Cu2Pt3 (P4/m, tetragonal) by GGA-PBEsol -> elastic stiffness c33 265.1 GPa, elastic stiffness c44 99.82 GPa, isotropic Poisson ratio (VRH) 0.372, vL (polycrystal) 4.348 km s⁻¹, polycrystalline transverse sound velocity 1.963 km s⁻¹, elastic-constant Debye temperature TD 275.6 K
AlCo2Zr2 (P4/mbm, tetragonal) by GGA-PBEsol -> elastic stiffness c33 192.6 GPa, elastic stiffness c44 70.25 GPa, isotropic Poisson ratio (VRH) 0.349, vL (polycrystal) 5.650 km s⁻¹, polycrystalline transverse sound velocity 2.717 km s⁻¹, elastic-constant Debye temperature TD 364.1 K
PbSSn4Te4 (I4/mmm, tetragonal) by rev-vdW-DF2 -> elastic stiffness c33 106.4 GPa, elastic stiffness c44 11.49 GPa, isotropic Poisson ratio (VRH) 0.261
Hf4Se10Ta (P-3m1, trigonal) by rVV10 -> elastic stiffness c33 45.64 GPa, elastic stiffness c44 12.06 GPa, isotropic Poisson ratio (VRH) 0.234